Calculated properties

## HNaS (P4/nmm, #129)
LC-ωPBE results
calculated Eg: 9.39 eV

## Cl2I2K2Mg (I4/mmm, #139), at 2 GPa
GW (G0W0 from PBEsol) results
calculated Eg: 6.14 eV

## RuV6W (P4/mmm, #123)
HSE06 hybrid DFT results
calculated Eg: 0.00 eV

## CuLaO8SSe (P3m1, #156)
HSE06 hybrid DFT results
calculated Eg: 2.34 eV

## Cu4Ga2ScV (P4/mmm, #123)
PBEsol+DMFT results
remark: not the ground state
calculated Eg: 0.00 eV

## AuCo4Ta (F-43m, #216), no spin
HSE06 hybrid DFT results
calculated Eg: 0.00 eV

## F6Ge2Pb (C2/m, #12)
HSE03 results
calculated Eg: 4.09 eV

## CNiO5 (P1, #1), spins 90° spiral
r²SCAN+rVV10 results
calculated Eg: 1.18 eV